{"formula": "Fe₂Pd₅", "sg": "C2/c, monoclinic", "xc": "r2SCAN", "net magnetization [μB per atom]": 1.18}
{"formula": "Heusler Pd2MnGe", "sg": "Fm-3m", "xc": "r2SCAN", "heat of formation [eV/atom]": -0.42}
{"formula": "BiGa₂S₄", "sg": "P4/nnc, tetragonal", "xc": "Boltzmann equation in r²SCAN+rVV10", "relative coherence contribution to the lattice thermal conductivity at room temperature (BTE, r2SCAN) [%]": 4.39, "κph anisotropy ratio (max/min, 300 K, r2SCAN-BTE)": 2.17, "lowest directional κL at room temperature (r2SCAN, phonon BTE) [W/(m K)]": 3.48, "⟨Γ/ω⟩ (phonon BTE, r2SCAN, 300 K) [%]": 1.62, "direction-averaged lattice contribution to the thermal conductivity at room temperature from Boltzmann transport theory at the r2SCAN level [W/(m K)]": 4.83}
{"formula": "ZnCo2O4", "sg": "Fd-3m", "xc": "r²SCAN+rVV10", "heat of formation [eV/atom]": -1.55}
{"formula": "K₂Ba₂O₃", "sg": "C2/m, monoclinic", "xc": "DD-r²SCANH with spin-orbit coupling", "calculated bandgap energy [eV]": 3.42}
{"formula": "Ca2V2O7", "sg": "C2/m", "xc": "r2SCAN", "net magnetization [μB per atom]": 0.00}
{"formula": "Mg₂GeSiP₄", "sg": "I4̄, tetragonal", "xc": "r²SCAN, at 300 K with vibrations", "vibrationally corrected r²SCAN volume at room temperature [Å3/atom]": 21.58}
{"formula": "olivine-type Mn₂SiS₄", "xc": "HSE06", "calculated bandgap energy [eV]": 2.53}
{"formula": "SrCaW₂O₈", "sg": "I4̄, tetragonal", "xc": "at 0 K, r²SCAN", "maximum clamped Pockels coefficient r^S [pm/V]": 0.24, "maximum ratio of clamped n³r to the dielectric constant in the field direction [pm/V]": 0.15, "n³r^S in the optimum orientation [pm/V]": 1.53}
{"formula": "Pd₄ZnAl₃", "sg": "R3, rhombohedral", "xc": "r2SCAN", "phonon-limited resistivity at room temperature along the most conductive direction (r2SCAN) [μΩ-cm]": 13.91, "resistivity ratio of the least conductive to the most conductive direction at the r2SCAN level": 1.03, "r2SCAN electron-phonon resistivity at 77 K in the Ziman approximation [μΩ-cm]": 2.13, "phonon-limited (1/ρ)(dρ/dT) at room temperature from r2SCAN [% per K]": 0.369, "Drude mean free time of electrons at room temperature from the r2SCAN functional [fs]": 10.9, "unscreened plasma frequency ωp from the r²SCAN functional [eV]": 5.66}
{"formula": "1T-germanium disulfide", "xc": "r²SCAN's bands fitted to HSE06's (with spin-orbit coupling)", "input bandgap (HSE06+SOC) [eV]": 1.46}
{"formula": "CaTi₂SnO₆", "sg": "Pmc2₁, orthorhombic", "xc": "HSE06", "calculated minimum vertical gap between the valence and conduction bands [eV]": 2.70}
{"formula": "FeCrWO₆", "sg": "P4₂nm, tetragonal", "xc": "r²SCAN+U", "bulk modulus B [GPa]": 221}
{"formula": "Tl₂CdGeTe₄", "sg": "I4̄2m, tetragonal", "xc": "HSE06 with spin-orbit coupling where it matters, over all directions", "CBM effective mass [m_0]": 0.52}
{"formula": "Na₇Cd₂", "sg": "P3̄m1, trigonal", "case": "(011̄1) slab", "xc": "r²SCAN+rVV10", "vacuum work function [eV]": 2.61}
{"formula": "Cu₂CdGeSeS₃", "sg": "Cm, monoclinic", "case": "temperature: 300", "xc": "Boltzmann equation in the hybrid HSE06", "average lattice thermal conductivity at room temperature from the Boltzmann transport equation (HSE06) [W/(m K)]": 4.41, "lattice contribution to the thermal conductivity at room temperature, minimized over direction (Boltzmann equation, HSE06 hybrid functional) [W/(m K)]": 3.70, "lattice thermal conductivity anisotropy ratio κ_max/κ_min at room temperature (BTE, HSE06)": 1.33, "HSE06-BTE average phonon linewidth normalized by frequency at room temperature [%]": 3.23, "fractional contribution of the wave-like channel to κph at room temperature (BTE, HSE06 force constants) [%]": 2.63}
{"formula": "Li₂BiNi₃O₈", "sg": "P4₃32, cubic", "xc": "r²SCAN+U", "volume per atom [Å3/atom]": 10.5}
{"formula": "pyrochlore lutetium titanate", "sg": "Fd3̄m, cubic", "xc": "r2SCAN", "highest Γ-point phonon frequency without LO–TO splitting [1/cm]": 802, "dominant Raman peak position (120–400 cm⁻¹ window) [1/cm]": 305, "absolute Raman efficiency of the dominant line in the 120–400 cm⁻¹ window [10⁻⁹ per cm and steradian]": 690.6, "peak area of the strongest Raman mode in the 120–400 cm⁻¹ region normalized to the area of the entire spectrum [%]": 59, "combined scattering efficiency of all Raman peaks from 120 to 400 cm⁻¹ (longitudinal optical phonons omitted) [10⁻⁹ per cm and steradian]": 828.4}
{"formula": "Mg₄Zr₃", "sg": "R3̄m, rhombohedral", "xc": "r2SCAN", "rigidity modulus [GPa]": 26, "Young's modulus (Y) [GPa]": 68}
{"formula": "Li₂GeTe₃", "sg": "Cmc2₁, orthorhombic", "xc": "r2SCAN", "calculated density [g/cm³]": 4.22, "ΔE vs. competing phases [meV/atom]": 24, "cohesive energy of the solid [eV/atom]": 2.91}
{"formula": "scandium digermanide (ScGe₂)", "sg": "Cmmm, orthorhombic", "xc": "r2SCAN", "⟨ε2^inter⟩ (λ = 800–2500 nm)": 44.0, "average 700–1350 nm optical absorption per particle volume for a small spherical nanoparticle in water [μm² per μm³]": 4.3, "average 400–700 nm optical absorption per particle volume for a small spherical nanoparticle in water [μm² per μm³]": 12.8}
{"formula": "Tl₂TiO₃", "sg": "Pnma, orthorhombic", "xc": "strained cells' levels (r²SCAN, without spin-orbit coupling)", "hole deformation potential [eV]": 1.0}
{"formula": "Er₅CuS₄", "sg": "C2/m, monoclinic", "xc": "r²SCAN+rVV10", "heat of formation [eV/atom]": -1.89}
{"formula": "Sc₃Rh₄Zn", "sg": "R3̄m, rhombohedral", "case": "(101̄1) slab", "xc": "r2SCAN", "specific surface energy [J m⁻²]": 2.01}